Computed values

## GdRh2GeSi in P4/mmm
DFT (r2SCAN) results
net spin moment: 0.01 Bohr magnetons per atom

## Ti3Fe9Si4 in R-3m
DFT (r2SCAN) results
remark: the magnetic order is undecided
site magnetic moment (max.): 2.84 μB
net magnetization: 0.26 T
absolute DOS spin polarization at EF: 98 %
ferromagnetic stabilization energy relative to the lowest competing magnetic order: 0.0 meV per magnetic atom

## Tl2PbHgF6 in R3
r2SCAN+rVV10 results
density: 8.55 g cm⁻³
cohesive energy: 3.38 eV/atom

## hexagonal thorium osmium iridium silicide (Th₂Os₃Ir₃Si₄) in #191
DFT (r2SCAN) results
density: 14.35 g cm⁻³
E_compound − E_competing phases: 114 meV/atom
cohesive energy: 7.15 eV/atom
density of states at the Fermi level: 0.43 per eV per atom

## tetragonal barium lanthanum sulfide (BaLa₂S₄) in #122
DFT (r2SCAN) results
density: 5.01 g cm⁻³
cohesive energy: 5.58 eV/atom
measured: BaLa2S4 (Th3P4 type, I-43d): density = 5.09 g/cm³ (X-ray density)

## trigonal cadmium iodide in #164
DFT-PBE results
heat of formation: -0.59 eV/atom
measured: formation enthalpy = -48 kcal/mol, or -0.694 eV/atom (CdI2 type, 298 K)

## rhombohedral iron aluminum bromide (FeAlBr₆) in #146
r2SCAN+rVV10 results
net spin moment: 0.00 Bohr magnetons per atom

## trigonal lanthanum osmium technetium oxide (LaOsTcO₆) in #149
r2SCAN+rVV10 results
heat of formation: -2.10 eV/atom

## Si(NH3)H3I in P21/m
PBE+D3 results
heat of formation: -0.29 eV/atom

## Li4As2O7 in C2
DFT-PBE results
calculated minimum direct band gap: 3.93 eV

## trigonal lithium hexafluoroplumbate in #162
hybrid DFT (HSE06) results
calculated minimum direct band gap: 5.65 eV
density: 5.40 g cm⁻³
E_compound − E_competing phases: -39 meV/atom

## corundum-type titanium(III) oxide in #167, spin polarization neglected
r2SCAN+U results
density: 4.58 g cm⁻³
measured: Ti2O3 (corundum, R-3c): density = 4486 kg/m³ (calculated density)

## Ag2Te in P212121
DFT-PBE results
density: 8.00 g cm⁻³
E_compound − E_competing phases: 2 meV/atom
cohesive energy: 2.55 eV/atom
density of states at the Fermi level: 0.005 per eV per atom
measured: Ag2Te (P21/c): cohesive energy = 2.82 eV per atom (heats of formation); Ag2Te (orthorhombic): density = 8.4 g/cm³ (298 K)

## monoclinic yttrium hafnium fluoride (YHfF₇) in #4
DFT (r2SCAN) results
density: 4.81 g cm⁻³
E_compound − E_competing phases: 13 meV/atom
cohesive energy: 6.09 eV/atom

## tetragonal barium aluminum thorium oxide (BaAl₂ThO₆) in #123
DFT (r2SCAN) results
modulus of rigidity: 132 GPa
E: 326 GPa

## tetragonal yttrium zinc antimonide (Y₂ZnSb₄) in #119
DFT (r2SCAN) results
heat of formation: -0.76 eV/atom

## tetragonal scandium iron carbide (ScFeC₂) in #129
DFT (r2SCAN) results
net spin moment: 0.00 Bohr magnetons per atom

## tetragonal copper iron niobium sulfide (Cu₂FeNbS₄) in #111
DFT-PBE results
heat of formation: -0.56 eV/atom

## orthorhombic KF·2H₂O in #26
r2SCAN+rVV10 results
density: 1.75 g cm⁻³
E_compound − E_competing phases: -5 meV/atom
cohesive energy: 3.66 eV/atom
measured: density = 1.671 g/cm³ (orthorhombic)

## monoclinic CmBO₃ in #11
hybrid DFT (HSE06) results
mean atomic volume: 12.1 Å³/atom

## RbCr2Cl5 in P4/mmm
DFT-PBE results
density: 2.24 g cm⁻³
E_compound − E_competing phases: 64 meV/atom
cohesive energy: 3.28 eV/atom

## orthorhombic rubidium potassium calcium bromide (RbKCaBr₄) in #74
DFT (r2SCAN) results
net spin moment: 0.00 Bohr magnetons per atom

## triclinic barium gallium tin selenide (BaGa₂SnSe₆) in #1
DFT-PBEsol results
net spin moment: 0.00 Bohr magnetons per atom

## orthorhombic lithium europium gallium sulfide (LiEuGaS₃) in #63
DFT (r2SCAN) results
mean atomic volume: 20.4 Å³/atom

## orthorhombic CaSrNCl in #74
r2SCAN+rVV10 results
heat of formation: -1.75 eV/atom

## trigonal lutetium copper telluride (LuCuTe₂) in #156
r2SCAN+D3 results
net spin moment: 0.00 Bohr magnetons per atom

## cotunnite-type CaH2 in Pnma
DFT-PBE results
calculated energy gap: 3.01 eV

## monoclinic potassium tungsten molybdenum telluride (K₂W₃Mo₃Te₆) in #6
r2SCAN+rVV10 results
heat of formation: -0.47 eV/atom

## monoclinic YPS in #11, spin polarization neglected
DFT (r2SCAN) results
density: 4.27 g cm⁻³
cohesive energy: 5.27 eV/atom
density of states at the Fermi level: 0.009 per eV per atom

## Li2MnReO6 in R3
hybrid DFT (HSE06) results
electronic band gap at the HSE06 level: 0.92 eV

## orthorhombic vanadium molybdenum oxide (V₃MoO₈) in #65
hybrid DFT (HSE06) results
calculated minimum direct band gap: 0.57 eV

## tetragonal copper zinc chloride (Cu₂ZnCl₄) in #82
r2SCAN+rVV10 results
calculated energy gap: 1.72 eV